r2SCAN+rVV10//rev-vdW-DF2 gives MoI₂* on the Si-terminated hexagonal MoSi₂(10-11) surface (remark: the same calculation in rev-vdW-DF2 missed its lab check) a ΔEf (vs. Mo(s), HI(g), H₂(g)) of -2.74 eV.
optB88-vdW//rev-vdW-DF2 gives SiH3SiH2 adsorbed on Ru(0001) precovered with 11.8 O per nm² (1.02 nm² cell) (remark: the same calculation in rev-vdW-DF2 missed its lab check on clean surfaces) a formation energy ΔEf with respect to gaseous SiH₄ and H₂ of -0.88 eV.
RPBE//rev-vdW-DF2 predicts that CH₃CHC(O)CCHC* on Mo(110) (remark: the same calculation in rev-vdW-DF2 missed its lab check) has an E_f [CH₄(g)/H₂O(g)/H₂(g) reference] of 6.78 eV.
r2SCAN gives interstitial O in non-crystalline In-Ga oxide of metal ratio In:Ga = 1:1 (at a site where it rests at charge 0 as a peroxide ion, with O bonded to Ga at 1.93 Å, and O bonded to Ga at 1.87 Å, Ga at 1.91 Å, Fermi level at the conduction band minimum, against ½O2) (remark: a learned potential made the glass; not checked against measurements, and a related check on crystals missed; one site in one model) an energy of formation for charge state 0 of 1.23 eV and an energy of formation for charge state -2 of -0.56 eV.